DFT results

[HSE06] molybdenite (MoS₂) in P6₃/mmc, titanium-vacancy pair (Ti_Mo–V_S): pairing energy (E_F at the VBM, energy cost of separating the pair) = 0.41 eV, pairing energy (E_F at midgap, energy cost of separating the pair) = 0.28 eV, pairing energy (E_F at the CBM, energy cost of separating the pair) = -0.41 eV, pairing energy (neutral defects, energy cost of separating the pair) = 0.41 eV